vdW-DF2 gives H2 adsorbed on θ-TaN(0001) terminated by a complete layer of NH at the sites of the next N (1.12 intact molecules per nm²) (remark: not checked against measurements; an idealized termination) an E_ads (negative for stable adsorption) of -0.07 eV.

LAK ΔSCF on r2SCAN geometries predicts that an O atom (of a hydroxyl; neighbours Zn at 1.96 Å (which has 4 O), In at 2.17 Å (6 O); H at 0.983 Å; 0.98 Å from the defect) at interstitial H (charge +1; as a hydroxyl; nearest metals Zn at 2.3 Å, Ga at 2.4 Å, In at 2.5 Å, In at 2.8 Å and Zn at 3.0 Å) in amorphous InGaZnO4 (cooled at 3 K/ps) (remark: a learned potential made the glass; includes a lasting rearrangement of the glass; without the cell's charged background, about 0.2 eV higher per unit of positive charge) has an O 1s core-level binding energy shift relative to the O average in the defect-free film of 0.97 eV.

r2SCAN ΔSCF gives the Va_O-C_O associate in ordered Hf0.5Zr0.5O2 (Pc, monoclinic) (polar orthorhombic phase, Hf and Zr in alternate (001) planes, charge 0, on the O site with 2 Zr at 2.03 to 2.16 Å and 1 Hf at 2.13 Å and the O site with 2 Zr at 2.04 to 2.16 Å and 1 Hf at 2.13 Å, atom: O with 2 Hf at 2.09 to 2.15 Å and 1 Zr at 2.10 Å, 2.6 Å from the defect) (remark: such values missed their lab check) an O 1s core-level shift relative to the same site in the perfect crystal of 0.25 eV, an O 1s XPS chemical shift vs. the mean of all oxygen sites in the defect-free crystal of 0.03 eV, an O 1s initial-state CLS vs. the equivalent site in defect-free bulk of 0.31 eV and a final-state relaxation contribution to the O 1s BE shift from the perfect-lattice value at the same site of -0.06 eV.

RPBE//rev-vdW-DF2 gives SiHI3 adsorbed on Co/Si-terminated CoSi(100) (remark: the same calculation in rev-vdW-DF2 missed its lab check on binding energies; an adsorbate has partly split; some starts fell apart, so it may be short-lived) a G_ads (harmonic), 10 Pa, 200 °C of 0.13 eV, a G_ads (harmonic), 10 Pa, 300 °C of 0.41 eV and a G_ads (harmonic), 10 Pa, 400 °C of 0.67 eV.

RPBE ΔSCF on r2SCAN+rVV10 geometries gives a Cl atom (bonded to 3 Mo of the surface) of reacted SiH2Cl2 (split into ClH2Si (on O) and Cl (on Mo)) on Mo(110), with half a layer of O in threefold hollows (2×1) (coverage 0.89 per nm²) (remark: its lab check passed, but had no case like this; other products may be lower) a binding energy of the Cl 2p3/2 photoemission line (zero at the Fermi level, calibrated using one measured line) of 199.12 eV.

r2SCAN on PBEsol geometries predicts that interstitial chlorine atom at the 1/2⟨111⟩ screw dislocation in W (Im-3m, cubic) (b = 1/2⟨111⟩, line direction ⟨111⟩, defect spacing of 8.2 Å along the line) (remark: this method missed its lab check) has a binding energy to the dislocation (positive = attractive) of 4.14 eV.

PBEsol ΔSCF on r2SCAN+rVV10 geometries predicts that an O atom (bonded to N, and to Ti of the surface) of intact adsorbed NO on TiN(111), with a full layer of O in the places of the next N, and H on one O in three (coverage 1.08 per nm²) (remark: its lab check passed, but had no case like this; an idealized termination; a bond of the surface opens) has a binding energy of the O 1s photoemission line (zero at the Fermi level, calibrated using one measured line) of 531.00 eV.

PBE0-D3(BJ)//ωB97X-D3(BJ) predicts that gaseous HfH2 (name: hafnium dihydride) has a singlet–triplet splitting ΔEST (triplet minus singlet, no ZPE) of 0.16 eV.